NbS2H [R3m] by PBEsol+DMFT → theoretical bandgap energy 1.72 eV
Ti2AgAu [Pmm2], periodic 1/1 multilayer by EAM (force field) → elastic Debye temperature θ_D 230.9 K
TiRu [P4/nmm] by r2SCAN → density of states within about 0.4 eV of the Fermi energy 0.773 states/eV per atom
Ti2Au [I4/mmm] by mBEEF (remark: doubtful: it includes the strain energy of another functional's geometry) → formation enthalpy -0.46 eV/atom
UCo2Pt2Sn [Imm2], periodic 1/1 multilayer by PBEsol (remark: doubtful) → crystallographic density D_x 15.22 g/cc, mean nearest-neighbour distance 2.634 Å, a-axis length 5.065 Å, lattice constant b 5.253 Å, c-axis length 7.090 Å, Co–neighbour distance averaged over the 6 closest atoms 2.540 Å
ordered Sc0.5Al0.5N [Pmc2_1] by r2SCAN (remark: doubtful: it relaxed to a cell whose proportions differ from the given one's by over 8%) → atomic volume 12.2 A^3/atom
NbPd2Al [P6_3/mmc] by TPSS (remark: doubtful: it includes the strain energy of another functional's geometry) → formation enthalpy -0.44 eV/atom
InBiTeSe [P3m1], 3 + 3 superlattice by r2SCAN → incompressibility 33 GPa